{"compound": "ordered AlTeBr0.25Cl0.25I0.5", "space_group": "P1, triclinic", "method": "r2SCAN+D3(BJ)", "volume [Å^3/atom]": 35.4}
{"compound": "Sc2Au4ZnGa", "space_group": "P4/mmm", "system": "on the lattice of Sc2Rh4ZnGa", "method": "HSE06", "calculated VBM–CBM gap [eV]": 0.00}
{"compound": "AlAs5Ga2Y2", "space_group": "R3m, rhombohedral", "method": "PBEsol", "directional harmonic mean hole mass ⟨1/mh*⟩⁻¹ [m_0]": 0.260}
{"compound": "Ba3Hf2P6Ti", "space_group": "C2/m, monoclinic", "method": "PET-MAD-S 1.6 (machine-learned potential)", "polycrystalline transverse sound velocity [km/s]": 2.948, "Debye characteristic temperature from elastic data [K]": 337.0}
{"compound": "Co2CuAl", "space_group": "Fmmm", "method": "PBEsol", "remark": "doubtful: it relaxed to a cell whose proportions differ from the given one's by over 8%", "electronic DOS in a window of about ±0.4 eV centered on the Fermi energy [states/eV per atom]": 1.246, "spin polarization near the Fermi level [%]": -66.75, "highest spin magnetic moment among all atomic sites [Bohr magnetons]": 1.025}
{"compound": "W2Ni6Mg3Zn", "space_group": "I4mm", "method": "PBEsol", "volume [Å^3/atom]": 12.9}
{"compound": "Si2TaTi2", "space_group": "P4/mbm, tetragonal", "method": "SevenNet-0 (machine-learned potential)", "compression modulus [GPa]": 163}
{"compound": "ordered K0.5Rb1.5BrClF2", "space_group": "Amm2, orthorhombic", "method": "WC", "remark": "doubtful: it includes the strain energy of another functional's geometry", "mixing energy relative to KRb3Cl4F4 and KRb3Br4F4 in the Amm2 structure [meV per atom]": -4.338}